DFT results

Within WC, an isolated sheet of TaWSe4 in C2/m (2-layer) is found to have a calculated band gap of 0.00 eV. Within DFT (PBEsol), L12 Ni3Fe (1 1 1) (d_slab = 8.1 Å) is found to have a work function of 5.17 eV. Nb4SiGe2Sn3 in Imm2 was studied in DFT (PBEsol), where its density of states within about 0.4 eV of the Fermi level equals 0.625 states/eV per atom. A neutral Sc-on-In antisite (site 2 of 2) in Sc4In3N7 in C2/m (28-atom cell, from the pure elements) was studied in r²SCAN+rVV10 (remark: doubtful: it includes the strain energy of another functional's geometry), where its formation energy equals -4.52 eV. Within hybrid DFT (HSE06), a neutral phosphorus monovacancy (site 2 of 2) in Li8P2BrCl in P2/m (24 atoms/cell) is found to have a calculated widest gap near the Fermi level of 0.992 eV and a calculated gap between filled and empty levels of 0.000 eV. Sn2Ge4Se3Te3 in Cm was studied in SevenNet-l3i5 (machine-learned potential), where its volume equals 27.7 Å³/atom. Within DFT-LDA, the (110) surface of HfTi2Fe in P4/mmm (8.4 Å film) (remark: doubtful) is found to have a work function of 4.31 eV. CuIn4 (1 1 0) in Ccce (d_slab = 5.5 Å) was studied in DFT (PBEsol), where its surface energy equals 0.54 J/m2. Within DFT (PBE), HfTi2N3 (0 0 1) in Immm (d_slab = 4.6 Å) is found to have a density of states within about 0.2 eV of the Fermi level of 0.499 states/eV per atom. Within DFT (PBE), Ga3Al2As5 (1 0 0) in Imm2 (d_slab = 8.1 Å) is found to have a mean distance to the nearest neighbour of 2.470 Å, a distance between the film's outermost nuclei of 6.633 Å and a shortest distance between two atoms of 2.449 Å. Within MACE-MPA-0 (machine-learned potential), a neutral oxygen monovacancy (site 4 of 4) in GeSi3O8 in P2/m (pure-element reservoirs, 48-atom supercell) is found to have a formation energy of 6.20 eV. Within DFT (PBEsol), PdNiGe2 in Pmn2_1 is found to have a volume of 14.7 Å³/atom. In2AsP in P-4m2 was studied in hybrid DFT (HSE06), where its calculated band gap equals 0.67 eV. CaMn2PAs in P3m1 was studied in DFT (r2SCAN), where its density of states within about 0.2 eV of the Fermi level equals 0.554 states/eV per atom, its spin polarisation near the Fermi level equals -2.23 % and its largest spin moment on one atom equals 2.441 μB. The (11-20) surface of LaY2LuO6 in P3m1 (3.7 Å film) was studied in RPBE, where its ionization potential equals 4.12 eV. GaAl5As3P3 in Pmm2 was studied in PET-OMat-S (machine-learned potential), where its volume equals 22.2 Å³/atom.